YTa4C4 in I4/m by r2SCAN meta-GGA -> wavelength at the reflectance minimum 560 nm, reflectance at the dip 49 %
Li3YBi2 in P-3m1 by r2SCAN meta-GGA -> wavelength at the reflectance minimum 500 nm, reflectance at the dip 40 %
V4C2PS in P-6m2 by r2SCAN meta-GGA -> wavelength at the reflectance minimum 410 nm, reflectance at the dip 39 %
LaGaAl3 in I4mm by r2SCAN meta-GGA -> wavelength at the reflectance minimum 480 nm, reflectance at the dip 55 %
Sr3Ni3Cu in Cmcm by r2SCAN meta-GGA -> wavelength at the reflectance minimum 510 nm, reflectance at the dip 47 %
SrLaPdGe2 in C2/m by r2SCAN meta-GGA -> wavelength at the reflectance minimum 400 nm, reflectance at the dip 36 %
Y3Al3Sn2 in Cmcm by r2SCAN meta-GGA -> wavelength at the reflectance minimum 520 nm, reflectance at the dip 50 %
HfZn2Ga2 in Cmcm by r2SCAN meta-GGA -> wavelength at the reflectance minimum 500 nm, reflectance at the dip 52 %
Y3Al2 in P4/mbm by r2SCAN meta-GGA -> wavelength at the reflectance minimum 450 nm, reflectance at the dip 36 %
Ba6Au5Sn in Immm by r2SCAN meta-GGA -> wavelength at the reflectance minimum 400 nm, reflectance at the dip 22 %
Sr2PtGaN in P21/m by r2SCAN meta-GGA -> wavelength at the reflectance minimum 550 nm, reflectance at the dip 25 %
SmCdGa in P-62m by r2SCAN meta-GGA -> wavelength at the reflectance minimum 670 nm, reflectance at the dip 53 %
Sr2Cu4AuAs3 in P-4m2 by r2SCAN meta-GGA -> wavelength at the reflectance minimum 520 nm, reflectance at the dip 35 %
Ca3Ir4Sn4 in I-43m by r2SCAN meta-GGA -> wavelength at the reflectance minimum 480 nm, reflectance at the dip 36 %
Mg8Pd2Ag in C2/m by r2SCAN meta-GGA -> wavelength at the reflectance minimum 710 nm, reflectance at the dip 65 %
TaSb in P4/nmm by r²SCAN+rVV10 -> wavelength at the reflectance minimum 400 nm, reflectance at the dip 50 %
BaAuZn2 in R3m by r2SCAN meta-GGA -> wavelength at the reflectance minimum 420 nm, reflectance at the dip 26 %
Tb2CdGe2 in P4/mbm by r2SCAN meta-GGA -> wavelength at the reflectance minimum 700 nm, reflectance at the dip 44 %
ScZrFeCo in P4mm by r2SCAN meta-GGA -> wavelength at the reflectance minimum 520 nm, reflectance at the dip 47 %
ordered Ba0.5Ca0.5AuZn in P-3m1 by r2SCAN meta-GGA -> wavelength at the reflectance minimum 690 nm, reflectance at the dip 56 %
ScCoAl in P-62m by r2SCAN meta-GGA -> wavelength at the reflectance minimum 670 nm, reflectance at the dip 50 %
ZrTa5Ru6 in P2/m by r2SCAN meta-GGA -> wavelength at the reflectance minimum 570 nm, reflectance at the dip 52 %
Sc4PtCu3 in R-3m by r2SCAN meta-GGA -> wavelength at the reflectance minimum 430 nm, reflectance at the dip 26 %
Au2AsTe in Cm by r²SCAN+rVV10 -> wavelength at the reflectance minimum 630 nm, reflectance at the dip 42 %
Ca2LaZn2In2 in R-3m by r2SCAN meta-GGA -> wavelength at the reflectance minimum 420 nm, reflectance at the dip 41 %
CaZrPt in P4/nmm by r2SCAN meta-GGA -> wavelength at the reflectance minimum 460 nm, reflectance at the dip 25 %
Li5Cu4P6 in Immm by r2SCAN meta-GGA -> wavelength at the reflectance minimum 630 nm, reflectance at the dip 20 %
La2Te5 in Cmcm by r²SCAN+rVV10 -> wavelength at the reflectance minimum 540 nm, reflectance at the dip 24 %
Cu5Al in C2/m by r2SCAN meta-GGA -> wavelength at the reflectance minimum 450 nm, reflectance at the dip 41 %
MnFeIrAl in F-43m by r2SCAN meta-GGA -> wavelength at the reflectance minimum 510 nm, reflectance at the dip 49 %
ordered Hf0.5Zr1.5Bi in Cmmm by r2SCAN meta-GGA -> wavelength at the reflectance minimum 400 nm, reflectance at the dip 45 %
MoFe2Pt in I-4m2 by r2SCAN meta-GGA -> wavelength at the reflectance minimum 670 nm, reflectance at the dip 56 %